Q: What does LDA give for alpha-lead fluoride(001) surface (Pnma) (15.3 Å film)?
A: The VBM depth below vacuum is 6.41 eV.

Q: What does GW (G0W0@PBE) give for LiF (Fm-3m)?
A: The calculated Eg is 13.23 eV.
Experiment gives it a band gap of 13.6 eV (direct).

Task: estimate the MACE-MPA-0 (machine-learned potential) result for monoclinic CoGe2Mn (C2/m).
Answer: ΔEf -0.18 eV atom⁻¹

Q: What does PBE+D3(BJ) give for a substitutional gold impurity at the copper site in tolbachite (copper(II) chloride) (C2/m) (8.33% Au) (remark: doubtful: the moment doesn't fit the electron count, so bands are partly filled on this k-mesh)?
A: The calculated gap between the highest occupied and lowest unoccupied levels is 0.000 eV.